Simulation summary

| formula | symmetry | system | functional | remark | result |
|---|---|---|---|---|---|
| gaseous AlCpH2⁺ | - | doublet, cation of: (cyclopentadienyl)dihydridoaluminium | ωB97X-D3(BJ) | - | zero-point vibrational energy 2.614 eV |
| diamond cubic Si | Fd-3m | interstitial C, charge -1, spin 1/2, about Cs symmetry, nucleus: Si with 4 Si at 2.36 to 2.44 Å, 5.72 Å from the atom with the most spin | DFT-HSE06 | the isotropic part lacks core polarization | ²⁹Si isotropic hf coupling (A_xx + A_yy + A_zz)/3 -74.0 MHz; ²⁹Si dipolar hyperfine coupling T (A∥ = a_iso + 2T) -3.83 MHz |
| silicon dangling bond backed by two Si and one O near the interface of SiO₂ on Si₀.₇₅Ge₀.₂₅(001) biaxially strained to Si | - | 0.7 Å into the Si0.75Ge0.25 from interface 2, total charge 0, reaction: Si• + H2O → Si-OH + H | LC-ωPBE | one path at one site in one model; the released atom ends up bonded, not free; an end point may not be fully relaxed; more than one step, with one saddle converged; not checked against measurements | activation energy for the reverse reaction, E_a,r 1.23 eV |
| L12 NbRu₃ | - | - | r²SCAN+SOC | not checked against measurements | squared Drude plasma energy 63.4 eV² |
| CH₃C(CH₃)N adsorbed on the N termination of epsilon-TaN(10-11) | - | - | rev-vdW-DF2 | this method missed its lab check | E_form (ref. CH₄(g), NH₃(g), H₂(g)) 0.72 eV |
| Al₂O₃ layer on the (0001) surface of Al₀.₂₅Ga₀.₇₅N | - | Al atom (bonded to 3 O at 1.75 to 1.85 Å and 1 N at 1.88 Å; 3.6 Å from the defect's centre; 0.8 Å into the amorphous Al2O3 from the interface at the N face (000-1) of Al0.25Ga0.75N) at an O vacancy (charge 0; 2.9 Å into the amorphous Al2O3 from the interface at the N face (000-1) of Al0.25Ga0.75N) in a stack | PBEsol ΔSCF on HSE06 geometries | atoms' shifts narrowly missed their lab check; one small model of the interface; the glass has partly ordered; the frozen core made Al's shifts 12% off in test molecules | defect-induced shift in the Al 2p binding energy of the same atom 0.10 eV; Al 2p binding-energy shift excluding final-state screening, vs. the same atom with no defect 0.11 eV; final-state contribution to the Al 2p core-level shift relative to the same atom without the defect -0.01 eV |
| ZnO (P63mc) with H on 2.08% of the O sites (8.8×10²⁰ cm⁻³) | - | periodic array of neutral dopants, at the undoped r2SCAN lattice, site symmetry 3m, no spin-orbit coupling | HSE06 on r²SCAN geometries | this method missed its lab check; another form is close in energy, and other methods may prefer it | Drude effective mass in the c direction of the dopant-free host with the same number of electrons in rigid bands 0.408 mₑ; conductivity effective mass perpendicular to c (pristine host, rigid-band model, same electron density) 0.425 mₑ |
| wurtzite Al₀.₇₅Sc₀.₂₅N alloyed with La at 2.08% of the cation sites | - | stress-free, one quasi-random Al35Sc12LaN48 cell | DFT (LDA) | the same calculation in r2SCAN+rVV10 missed its lab check | kt² 18.2 % |
| surface reaction HCO_ads → CH_ads + O_ads on single-crystal Mo(321) | - | - | r²SCAN+rVV10//rev-vdW-DF2 | the same calculation in rev-vdW-DF2 missed its lab check | activation barrier relative to the adsorbed reactant 0.26 eV |
| SiH3(NMe2) adsorbed on a free monolayer of WSe2 | - | coverage 0.66 per nm², intact | HSE06-D3//r²SCAN+rVV10 | not checked against measurements | adsorption energy E_ads (negative = exothermic) -0.68 eV |
| C | Fd-3m | Ir on C's site, charge +1, no free-carrier scattering, 1e20 defects/cm³ | HSE06 (partly with r²SCAN force constants) + T-matrix and Boltzmann transport | the same calculation in r2SCAN missed its lab check on dopants that give free carriers; from a small supercell, whose images affect the defect strongly | LTC at room temperature with a 20 nm boundary MFP 65.1 W/m-K; LTC at room temperature with a 100 nm boundary MFP 183 W/m-K; LTC at room temperature with a 1000 nm boundary MFP 355 W/m-K |
| α-cristobalite SiO2(101) with 4.9 Si-CH3 per nm² | - | surface O atom (bonded to 2 Si; 1.7 Å below the surface's top heavy atom; one of 4 alike) | PBEsol ΔSCF on r²SCAN+rVV10 geometries | its lab check passed, but had no case like this | O 1s ionization potential (IP, relative to vacuum, aligned to one experimental line) 536.92 eV; O 1s BE shift from the substrate signal 0.12 eV |
| glassy InGaZnO₄ | - | H atom (neighbours In at 1.75 Å (which has 4 O), In at 2.45 Å (4 O); nearest O at 2.81 and 2.93 Å) at an O vacancy holding two H (charge 0; as two H on metals; the missing O was bonded to 2 In and 1 Zn; nearest metals In at 2.0 Å, In at 2.4 Å, Zn at 3.2 Å, Ga at 3.3 Å and Ga at 3.6 Å) | DFT-r2SCAN | such values missed their lab check, which had only other elements; a learned potential made the glass | C_Q(²H) 0.055 MHz; electric-field-gradient (EFG) asymmetry η 0.21 |
| tetragonal (P42/nmc) HfO2 with Y on 6.25% of the cation sites and compensating vacancies on 1.56% of the O sites, with the dopants filling adjacent cation planes in turn, normal to the polar phase's c axis | - | stress-free, Hf30Y2O63 cell | DFT (LDA) | not checked against measurements | calculated bandgap (counting any defect levels) 4.28 eV |
| pair of neutral Ti and Xe atoms in vacuum | - | lowest electronic state found, classical scattering by the repulsive part of the potential, by centre-of-mass energy | scalar-relativistic r²SCAN | not checked against measurements | momentum transfer cross-section σ_mt at a collision energy of 100 eV 4.98 Å²; momentum transfer cross-section σ_mt at a collision energy of 300 eV 2.97 Å²; momentum transfer cross-section σ_mt at a collision energy of 1000 eV 1.49 Å²; momentum transfer cross-section σ_mt at a collision energy of 3000 eV 0.762 Å² |
| bare Ir(111) | - | reaction HfCl4 → HfCl3* + Cl*, 1.02 nm² cell, gas at 10 Pa | transition-state theory on optB88-vdW//r²SCAN+rVV10 | r2SCAN+rVV10 missed its lab check on sticking probabilities | Arrhenius E_a of the reaction from the adsorbed state at 250 °C 0.42 eV; log10 of the forward rate constant from the adsorbed state (s⁻¹) at 250 °C 9.3; log10 of the rate constant of the reverse reaction in s⁻¹ at 250 °C 11.8; log10 of the site-normalized forward reaction rate in s⁻¹ at 250 °C, treating the reaction as irreversible 4.1 |